compound & symmetry & system & theory & result \\
\hline
2H delafossite AlAgO₂ & - & -1.5% biaxial strain in the (11-20) plane & r2SCAN meta-GGA & softest optical mode frequency at q = 0 (negative if unstable) 35.06 cm⁻¹; average ε_∞ 5.298; static refractive index n(0) averaged over directions 2.302 \\
Pd₈TeS & P-4, tetragonal & -0.8% biaxial strain in the (001) plane & DFT (PBEsol) & softest optical mode frequency at q = 0 (negative if unstable) 63.69 cm⁻¹ \\